Calculated properties

crystal; case; theory; remark; result
otherwise H-terminated Si(001)-2×1 with −1.5% in-plane strain; reaction Cl* + H* → HCl(g) (recombinative desorption) at the two atoms of one dimer (Si-Cl and Si-H), 2.29 nm² slab cell; ωB97M-V//r2SCAN+rVV10 with a CCSD(T) cluster correction; "r2SCAN+rVV10 missed its lab check on barriers; the saddle may be that of another motion"; "ΔE‡ 2.82 eV; reverse reaction barrier relative to the adsorbed product state 0.00 eV; energetic span of the reaction path, desorption included (largest rise from any state to a later one) 3.06 eV"
SiO2(101) (α-cristobalite) with a surface hydroxyl density of 4.9 nm⁻² in the form of single silanols; "etch step (*NH)2(*O)SiF + HF(g) → (*NH)(*O)SiF2···*NH2 (HF adding across the Si-N back bond; NH in place of two of the site's O neighbours), lateral cell area of 1.63 nm²"; rev-vdW-DF2//r2SCAN+rVV10; "r2SCAN+rVV10 missed its lab check on barriers; a lower path may exist"; "E_a from the adsorbed state 0.87 eV; transition-state energy relative to the separated reactants 0.32 eV; backward reaction barrier 0.66 eV"
(001)-(2×1) surface of Ge with a Si surface layer one atom thick, clean away from the reaction site; reaction Cl* + H* → HCl(g) (recombinative desorption) at neighbouring atoms of two dimers in one row (Si-Cl and Si-H), 2.56 nm² slab cell; rev-vdW-DF2//r2SCAN+rVV10; "r2SCAN+rVV10 missed its lab check on barriers; a state with two lone dangling bonds may have a lower, spin-polarized form; the saddle may be that of another motion"; "ΔE‡ 1.97 eV; reverse reaction barrier relative to the adsorbed product state 0.04 eV; energetic span of the reaction path, desorption included (largest rise from any state to a later one) 2.27 eV"
β-Si3N4(0001) slab with 6.0 NH2 and 6.0 NH surface sites per nm²; "reaction N-SiH2(NEt2)* + N → N-SiH(NEt2)* + NH (hydrogen abstraction by a radical; following N-H* + SiH2(NEt2)2 → N-SiH2(NEt2)* + HNEt2; the grafted Si is bonded to one NH of the surface), periodic cell with a 1.50 nm² cross section"; rev-vdW-DF2//r2SCAN+rVV10; not checked against measurements; "activation energy E_a measured from the adsorbed state 0.17 eV; transition-state energy relative to the separated reactants 0.01 eV; reverse barrier height measured from the adsorbed product state 0.21 eV; overall barrier for reaction and desorption, taken as the largest uphill energy difference from any earlier to any later state 0.38 eV"